Relaxed structures from a DFT study of Ar on Al's site at the 1/2⟨110⟩ 60° dislocation in Al (Fm-3m)

They can include metastable forms and reference structures, such as a clean host or a free molecule. Learned potentials proposed many of the starting structures, and made any amorphous part.

The defect in the dipole's cell (Al629Ar), relaxed in PBEsol with the first 423 atoms held:
630
Lattice="43.3893 0 -0.7098 1.2841 27.7781 0.7352 0 0 8.5178" pbc="T T T"
Al 25.912 0.876 -0.267
Al 20.826 1.059 -0.305
Al 42.283 10.453 -0.291
Al 39.009 12.646 -0.262
Al 30.989 0.85 -0.162
Al 27.617 3.15 -0.191
Al 22.583 3.271 -0.233
Al 24.313 5.518 -0.17
Al 40.767 8.048 -0.192
Al 37.442 10.248 -0.186
Al 36.067 0.99 -0.058
Al 32.639 3.179 -0.118
Al 37.671 3.33 -0.068
Al 29.294 5.449 -0.14
Al 34.268 5.519 -0.109
Al 39.254 5.678 -0.104
Al 35.867 7.873 -0.133
Al 41.154 1.187 -0.003
Al 42.734 3.523 -0.03
Al 2.209 8.272 0.344
Al 3.698 10.674 0.251
Al 0.896 5.864 0.652
Al 35.736 26.431 0.666
Al 2.873 1.386 0.794
Al 4.491 3.717 0.83
Al 39.265 24.295 0.781
Al 44.328 24.488 0.819
Al 40.845 26.63 0.753
Al 41.233 19.77 0.943
Al 42.745 22.14 0.854
Al 8.019 1.49 0.991
Al 42.991 15.171 1.014
Al 39.718 17.365 1.043
Al 23.372 0.953 1.127
Al 18.273 1.177 1.109
Al 13.153 1.408 1.09
Al 9.747 3.768 1.118
Al 6.125 5.994 1.135
Al 41.42 12.756 1.096
Al 28.449 0.841 1.194
Al 25.104 3.194 1.203
Al 20.053 3.373 1.179
Al 14.944 3.61 1.175
Al 21.814 5.596 1.242
Al 43.195 8.152 1.166
Al 39.868 10.345 1.187
Al 33.527 0.907 1.316
Al 30.129 3.143 1.265
Al 35.153 3.246 1.332
Al 26.805 5.466 1.262
Al 31.78 5.468 1.298
Al 36.758 5.592 1.316
Al 16.768 5.804 1.251
Al 41.759 5.77 1.322
Al 11.492 6.012 1.274
Al 18.676 8.045 1.302
Al 38.322 7.954 1.264
Al 13.914 8.303 1.338
Al 38.609 1.086 1.392
Al 40.196 3.424 1.367
Al 9.278 8.399 1.398
Al 15.6 10.571 1.396
Al 10.841 10.766 1.463
Al 12.485 13.056 1.479
Al 14.131 15.335 1.505
Al 9.285 15.421 1.545
Al 15.8 17.611 1.541
Al 2.543 26.828 1.519
Al 4.59 8.361 1.597
Al 6.091 10.733 1.584
Al 7.673 13.087 1.55
Al 4.438 15.35 1.617
Al 1.169 17.57 1.647
Al 6.042 17.709 1.586
Al 10.927 17.733 1.557
Al 2.744 19.945 1.594
Al 12.593 20.028 1.586
Al 7.667 20.05 1.58
Al 4.342 22.299 1.57
Al 14.298 22.302 1.631
Al 9.317 22.37 1.6
Al 5.97 24.639 1.578
Al 7.621 26.969 1.622
Al 2.851 12.971 1.67
Al 16.026 24.549 1.694
Al 10.992 24.67 1.651
Al 12.698 26.944 1.728
Al 1.298 10.569 1.763
Al 17.784 26.762 1.766
Al 1.9 3.621 2.147
Al 38.295 26.529 2.14
Al 0.314 1.288 2.159
Al 3.465 5.945 2.217
Al 36.709 24.197 2.152
Al 41.802 24.394 2.223
Al 43.389 26.731 2.198
Al 5.437 1.463 2.298
Al 43.678 19.864 2.326
Al 40.24 22.048 2.268
Al 7.12 3.751 2.441
Al 43.83 12.869 2.449
Al 42.132 17.473 2.403
Al 20.826 1.059 2.534
Al 15.714 1.298 2.523
Al 10.59 1.477 2.476
Al 42.283 10.453 2.548
Al 40.58 15.061 2.495
Al 25.912 0.876 2.572
Al 27.617 3.15 2.649
Al 22.583 3.271 2.606
Al 17.508 3.488 2.596
Al 12.357 3.721 2.583
Al 40.767 8.048 2.648
Al 39.009 12.646 2.577
Al 30.989 0.85 2.677
Al 32.639 3.179 2.722
Al 29.294 5.449 2.7
Al 24.312 5.518 2.669
Al 34.268 5.519 2.73
Al 19.304 5.694 2.663
Al 39.254 5.678 2.736
Al 14.176 5.92 2.684
Al 8.78 6.023 2.666
Al 35.867 7.873 2.706
Al 16.274 8.166 2.736
Al 37.442 10.248 2.653
Al 36.067 0.99 2.781
Al 41.154 1.187 2.837
Al 37.671 3.33 2.771
Al 42.734 3.523 2.809
Al 11.592 8.408 2.785
Al 17.988 10.436 2.791
Al 13.221 10.698 2.846
Al 6.946 8.365 2.88
Al 8.466 10.761 2.934
Al 14.886 12.964 2.875
Al 10.078 13.096 2.929
Al 16.541 15.235 2.907
Al 11.711 15.399 2.942
Al 5.264 13.044 3.023
Al 6.861 15.402 2.995
Al 3.602 17.651 3.031
Al 8.484 17.739 2.988
Al 13.367 17.689 2.969
Al 5.204 20.01 3.003
Al 15.051 19.967 3.008
Al 10.131 20.057 3.002
Al 1.852 22.226 2.984
Al 6.83 22.35 3.002
Al 11.806 22.353 3.037
Al 3.457 24.572 2.968
Al 8.481 24.676 3.034
Al 5.082 26.911 2.983
Al 3.698 10.674 3.091
Al 2.017 15.271 3.087
Al 16.796 22.224 3.058
Al 18.557 24.448 3.121
Al 13.506 24.626 3.097
Al 10.161 26.978 3.105
Al 2.209 8.272 3.184
Al 20.337 26.644 3.191
Al 15.237 26.868 3.173
Al 0.896 5.864 3.491
Al 35.736 26.431 3.505
Al 2.873 1.386 3.633
Al 39.265 24.295 3.62
Al 40.845 26.63 3.592
Al 4.491 3.717 3.669
Al 42.745 22.14 3.694
Al 44.328 24.488 3.658
Al 8.019 1.49 3.83
Al 41.233 19.77 3.782
Al 18.273 1.177 3.948
Al 13.153 1.408 3.929
Al 41.42 12.756 3.935
Al 42.991 15.171 3.853
Al 39.718 17.365 3.882
Al 28.449 0.841 4.033
Al 23.372 0.953 3.966
Al 25.104 3.194 4.042
Al 20.053 3.373 4.018
Al 14.944 3.61 4.014
Al 9.747 3.768 3.958
Al 6.125 5.994 3.974
Al 43.195 8.152 4.005
Al 39.868 10.345 4.027
Al 30.129 3.143 4.105
Al 26.805 5.466 4.102
Al 31.78 5.468 4.137
Al 21.814 5.596 4.082
Al 16.768 5.804 4.09
Al 11.492 6.012 4.114
Al 18.676 8.045 4.142
Al 38.322 7.954 4.104
Al 33.527 0.907 4.155
Al 38.609 1.086 4.231
Al 35.153 3.246 4.171
Al 40.196 3.424 4.206
Al 36.758 5.592 4.155
Al 41.759 5.77 4.161
Al 13.914 8.303 4.177
Al 9.278 8.399 4.238
Al 15.6 10.571 4.235
Al 10.841 10.766 4.302
Al 12.485 13.056 4.318
Al 14.131 15.335 4.344
Al 4.59 8.361 4.436
Al 6.091 10.733 4.423
Al 7.673 13.087 4.389
Al 9.285 15.421 4.384
Al 15.8 17.611 4.38
Al 6.042 17.709 4.425
Al 10.927 17.733 4.397
Al 2.744 19.945 4.433
Al 12.593 20.028 4.425
Al 7.667 20.05 4.419
Al 4.342 22.299 4.409
Al 9.317 22.37 4.44
Al 5.97 24.639 4.417
Al 2.543 26.828 4.358
Al 2.851 12.971 4.509
Al 4.438 15.35 4.456
Al 1.169 17.57 4.487
Al 14.298 22.302 4.47
Al 16.026 24.549 4.533
Al 10.992 24.67 4.49
Al 7.621 26.969 4.461
Al 1.298 10.569 4.602
Al 17.784 26.762 4.605
Al 12.698 26.944 4.567
Al 0.314 1.288 4.998
Al 1.9 3.621 4.986
Al 36.709 24.197 4.991
Al 38.295 26.529 4.98
Al 43.389 26.731 5.037
Al 5.437 1.463 5.137
Al 3.465 5.945 5.056
Al 40.24 22.048 5.107
Al 41.802 24.394 5.062
Al 42.132 17.473 5.243
Al 43.678 19.864 5.165
Al 10.59 1.477 5.316
Al 7.12 3.751 5.281
Al 43.83 12.869 5.289
Al 40.58 15.061 5.334
Al 25.912 0.876 5.411
Al 20.826 1.059 5.374
Al 15.714 1.298 5.362
Al 22.583 3.271 5.445
Al 17.508 3.488 5.436
Al 12.357 3.721 5.422
Al 42.283 10.453 5.387
Al 39.009 12.646 5.417
Al 30.989 0.85 5.516
Al 27.617 3.15 5.488
Al 29.294 5.449 5.539
Al 24.312 5.518 5.508
Al 19.304 5.694 5.502
Al 14.176 5.92 5.523
Al 8.78 6.023 5.506
Al 35.867 7.873 5.545
Al 40.767 8.048 5.487
Al 37.442 10.248 5.493
Al 36.067 0.99 5.62
Al 32.639 3.179 5.561
Al 37.671 3.33 5.61
Al 42.734 3.523 5.648
Al 34.268 5.519 5.57
Al 39.254 5.678 5.575
Al 16.274 8.166 5.576
Al 11.592 8.408 5.624
Al 17.988 10.436 5.63
Al 41.154 1.187 5.676
Al 6.946 8.365 5.72
Al 13.221 10.698 5.685
Al 14.886 12.964 5.714
Al 16.541 15.235 5.746
Al 8.466 10.761 5.773
Al 10.078 13.096 5.768
Al 6.861 15.402 5.835
Al 11.711 15.399 5.781
Al 8.484 17.739 5.827
Al 13.367 17.689 5.809
Al 5.204 20.01 5.842
Al 15.051 19.967 5.847
Al 10.131 20.057 5.841
Al 1.852 22.226 5.823
Al 6.83 22.35 5.841
Al 3.457 24.572 5.807
Al 5.082 26.911 5.823
Al 3.698 10.674 5.93
Al 5.264 13.044 5.863
Al 2.017 15.271 5.926
Al 3.602 17.651 5.871
Al 16.796 22.224 5.897
Al 11.806 22.353 5.877
Al 13.506 24.626 5.936
Al 8.481 24.676 5.873
Al 10.161 26.978 5.945
Al 2.209 8.272 6.023
Al 18.557 24.448 5.96
Al 20.337 26.644 6.031
Al 15.237 26.868 6.012
Al 0.896 5.864 6.33
Al 35.736 26.431 6.344
Al 40.845 26.63 6.432
Al 2.873 1.386 6.472
Al 4.491 3.717 6.508
Al 42.745 22.14 6.533
Al 39.265 24.295 6.459
Al 44.328 24.488 6.497
Al 41.233 19.77 6.622
Al 8.019 1.49 6.669
Al 42.991 15.171 6.692
Al 39.718 17.365 6.722
Al 23.372 0.953 6.806
Al 18.273 1.177 6.787
Al 13.153 1.408 6.769
Al 9.747 3.768 6.797
Al 6.125 5.994 6.814
Al 43.195 8.152 6.845
Al 41.42 12.756 6.775
Al 28.449 0.841 6.873
Al 30.129 3.143 6.944
Al 25.104 3.194 6.882
Al 20.053 3.373 6.858
Al 14.944 3.61 6.853
Al 26.805 5.466 6.941
Al 21.814 5.596 6.921
Al 16.768 5.804 6.929
Al 38.322 7.954 6.943
Al 39.868 10.345 6.866
Al 33.527 0.907 6.995
Al 35.153 3.246 7.01
Al 40.196 3.424 7.046
Al 31.78 5.468 6.976
Al 36.758 5.592 6.995
Al 41.759 5.77 7
Al 11.493 6.012 6.953
Al 18.676 8.045 6.981
Al 13.914 8.303 7.016
Al 38.609 1.086 7.071
Al 9.278 8.399 7.077
Al 15.6 10.571 7.074
Al 10.841 10.766 7.142
Al 7.673 13.087 7.228
Al 12.485 13.056 7.157
Al 14.131 15.335 7.183
Al 9.285 15.421 7.223
Al 15.8 17.611 7.219
Al 10.927 17.733 7.236
Al 4.342 22.299 7.248
Al 2.543 26.828 7.197
Al 4.59 8.361 7.275
Al 6.091 10.733 7.262
Al 2.851 12.971 7.348
Al 4.438 15.35 7.295
Al 1.169 17.57 7.326
Al 6.042 17.709 7.265
Al 2.744 19.945 7.273
Al 12.593 20.028 7.264
Al 7.667 20.05 7.258
Al 14.298 22.302 7.31
Al 9.317 22.37 7.279
Al 5.97 24.639 7.256
Al 10.992 24.67 7.33
Al 7.621 26.969 7.301
Al 1.298 10.569 7.442
Al 16.026 24.549 7.372
Al 17.784 26.762 7.445
Al 12.698 26.944 7.406
Al 0.314 1.288 7.838
Al 1.9 3.621 7.826
Al 36.709 24.197 7.831
Al 38.295 26.529 7.819
Al 3.465 5.945 7.895
Al 40.24 22.048 7.947
Al 41.802 24.394 7.901
Al 43.389 26.731 7.876
Al 5.437 1.463 7.977
Al 43.678 19.864 8.005
Al 7.12 3.751 8.12
Al 43.83 12.869 8.128
Al 42.132 17.473 8.082
Al 15.714 1.298 8.202
Al 10.59 1.477 8.155
Al 40.58 15.061 8.174
Al 17.508 3.488 8.275
Al 12.357 3.721 8.262
Al 19.304 5.694 8.341
Al 8.78 6.023 8.345
Al 14.176 5.92 8.362
Al 16.274 8.166 8.415
Al 11.592 8.408 8.464
Al 17.988 10.436 8.47
Al 13.221 10.698 8.524
Al 6.946 8.365 8.559
Al 8.466 10.761 8.613
Al 14.886 12.964 8.553
Al 10.078 13.096 8.607
Al 16.541 15.235 8.586
Al 11.711 15.399 8.621
Al 13.367 17.689 8.648
Al 3.457 24.572 8.647
Al 5.264 13.044 8.702
Al 6.861 15.402 8.674
Al 3.602 17.651 8.71
Al 8.484 17.739 8.667
Al 5.204 20.01 8.681
Al 15.051 19.967 8.687
Al 10.131 20.057 8.68
Al 1.852 22.226 8.663
Al 16.796 22.224 8.737
Al 6.83 22.35 8.681
Al 11.806 22.353 8.716
Al 8.481 24.676 8.713
Al 5.082 26.911 8.662
Al 2.017 15.271 8.766
Al 18.557 24.448 8.8
Al 13.506 24.626 8.776
Al 10.161 26.978 8.784
Al 20.337 26.644 8.87
Al 15.237 26.868 8.852
Al 34.174 12.467 -0.16
Al 26.015 7.784 -0.128
Al 30.945 7.764 -0.121
Al 21.106 7.933 -0.125
Al 27.685 10.058 -0.102
Al 32.577 10.103 -0.129
Al 22.801 10.187 -0.082
Al 29.336 12.354 -0.093
Al 30.905 14.758 -0.093
Al 24.465 12.45 -0.048
Al 24.687 19.44 0.129
Al 29.334 19.61 0.102
Al 27.197 21.932 0.216
Al 32.526 21.841 0.34
Al 23.674 24.202 0.295
Al 28.917 24.107 0.368
Al 25.454 26.423 0.375
Al 30.614 26.349 0.48
Al 34.134 24.107 0.63
Al 37.716 21.955 0.807
Al 38.173 14.947 1.141
Al 36.409 19.545 1.12
Al 36.598 12.542 1.211
Al 34.931 17.141 1.206
Al 23.556 7.842 1.292
Al 28.483 7.756 1.296
Al 33.408 7.806 1.296
Al 25.236 10.111 1.327
Al 30.134 10.066 1.309
Al 35.014 10.166 1.267
Al 31.755 12.413 1.295
Al 33.349 14.772 1.267
Al 20.386 10.302 1.352
Al 26.894 12.366 1.356
Al 22.06 12.562 1.389
Al 17.276 12.837 1.432
Al 28.545 14.638 1.394
Al 23.691 14.825 1.423
Al 30.218 17.08 1.4
Al 31.681 19.478 1.436
Al 18.929 15.106 1.469
Al 25.282 17.114 1.535
Al 20.592 17.381 1.514
Al 22.314 19.643 1.566
Al 26.956 19.58 1.6
Al 17.495 19.884 1.587
Al 24.483 21.881 1.612
Al 19.311 22.131 1.638
Al 29.879 21.846 1.678
Al 26.253 24.134 1.731
Al 21.106 24.329 1.704
Al 28.025 26.356 1.834
Al 22.894 26.52 1.779
Al 31.524 24.09 1.872
Al 33.184 26.364 2.005
Al 35.147 21.874 2.08
Al 38.81 19.665 2.427
Al 37.322 17.247 2.538
Al 35.767 14.842 2.626
Al 26.019 7.785 2.713
Al 30.949 7.762 2.718
Al 21.106 7.934 2.714
Al 27.687 10.071 2.741
Al 32.575 10.103 2.708
Al 34.179 12.464 2.678
Al 30.963 14.709 2.747
Al 32.556 17.086 2.713
Al 34.028 19.461 2.716
Al 22.808 10.199 2.758
Al 29.333 12.368 2.752
Al 24.478 12.474 2.791
Al 19.666 12.7 2.83
Al 26.132 14.767 2.795
Al 21.315 14.965 2.866
Al 27.747 17.081 2.911
Al 22.955 17.233 2.921
Al 18.204 17.507 2.949
Al 29.311 19.421 2.906
Al 24.629 19.521 2.997
Al 19.915 19.778 2.997
Al 27.178 21.89 3.061
Al 21.857 22.014 3.053
Al 23.671 24.207 3.127
Al 32.495 21.826 3.177
Al 28.899 24.09 3.208
Al 25.45 26.428 3.211
Al 30.608 26.343 3.317
Al 34.128 24.102 3.472
Al 37.718 21.954 3.646
Al 38.172 14.949 3.981
Al 34.941 17.143 4.046
Al 36.412 19.545 3.958
Al 23.559 7.848 4.132
Al 28.482 7.75 4.136
Al 33.409 7.805 4.135
Al 30.135 10.055 4.147
Al 35.011 10.166 4.106
Al 31.759 12.397 4.136
Al 36.596 12.545 4.052
Al 33.366 14.769 4.11
Al 25.241 10.118 4.168
Al 20.389 10.307 4.19
Al 26.893 12.409 4.188
Al 22.062 12.57 4.229
Al 28.543 14.692 4.191
Al 30.182 17.047 4.179
Al 17.274 12.835 4.272
Al 23.72 14.839 4.26
Al 18.926 15.104 4.307
Al 25.339 17.128 4.311
Al 31.643 19.461 4.279
Al 20.578 17.377 4.352
Al 26.98 19.487 4.391
Al 22.286 19.643 4.411
Al 17.495 19.882 4.427
Al 29.845 21.796 4.497
Al 24.469 21.915 4.463
Al 19.311 22.129 4.479
Al 21.105 24.33 4.545
Al 26.249 24.148 4.563
Al 22.896 26.518 4.62
Al 31.501 24.074 4.71
Al 28.024 26.363 4.671
Al 33.18 26.357 4.842
Al 35.153 21.868 4.919
Al 38.81 19.665 5.266
Al 37.323 17.247 5.378
Al 34.18 12.464 5.519
Al 35.766 14.843 5.473
Al 32.553 17.081 5.536
Al 34.019 19.456 5.549
Al 26.018 7.786 5.553
Al 30.948 7.761 5.558
Al 21.107 7.934 5.553
Al 27.686 10.072 5.575
Al 32.575 10.104 5.553
Al 22.809 10.198 5.596
Al 29.331 12.369 5.578
Al 24.476 12.475 5.626
Al 30.968 14.701 5.568
Al 27.773 17.051 5.583
Al 19.666 12.697 5.669
Al 26.127 14.766 5.666
Al 21.313 14.962 5.7
Al 22.95 17.23 5.738
Al 18.204 17.508 5.789
Al 29.298 19.413 5.806
Al 24.635 19.51 5.796
Al 19.913 19.78 5.846
Al 27.19 21.919 5.862
Al 21.86 22.012 5.894
Al 32.508 21.834 6.012
Al 28.895 24.105 6.041
Al 23.67 24.203 5.977
Al 25.45 26.426 6.051
Al 30.61 26.344 6.158
Al 34.132 24.104 6.309
Al 37.718 21.953 6.486
Al 38.173 14.946 6.821
Al 36.405 19.546 6.795
Al 35.013 10.165 6.947
Al 36.598 12.544 6.892
Al 34.929 17.14 6.886
Al 23.558 7.842 6.969
Al 28.483 7.755 6.973
Al 33.409 7.808 6.976
Al 25.237 10.112 7.006
Al 30.133 10.066 6.984
Al 20.384 10.302 7.029
Al 26.892 12.37 7.024
Al 31.756 12.411 6.98
Al 28.547 14.636 6.994
Al 33.35 14.771 6.955
Al 30.227 17.049 6.96
Al 22.058 12.559 7.067
Al 17.275 12.837 7.111
Al 23.685 14.818 7.097
Al 18.928 15.106 7.145
Al 25.277 17.094 7.082
Al 31.665 19.477 7.119
Al 20.591 17.381 7.192
Al 26.959 19.631 7.181
Al 22.315 19.642 7.253
Al 17.494 19.884 7.268
Al 24.494 21.875 7.306
Al 29.891 21.871 7.308
Al 19.311 22.132 7.319
Al 26.247 24.139 7.403
Al 21.107 24.328 7.386
Al 28.024 26.356 7.513
Al 22.894 26.52 7.458
Al 31.534 24.095 7.553
Al 33.19 26.368 7.68
Al 35.162 21.876 7.759
Al 38.806 19.666 8.105
Al 37.319 17.247 8.216
Al 35.766 14.842 8.307
Al 32.55 17.098 8.385
Al 34.034 19.467 8.387
Al 19.664 12.693 8.508
Al 26.079 14.665 8.489
Al 21.302 14.956 8.544
Ar 27.736 17.148 8.503
Al 22.951 17.219 8.59
Al 18.208 17.507 8.628
Al 19.918 19.78 8.681
Al 21.867 22.009 8.73
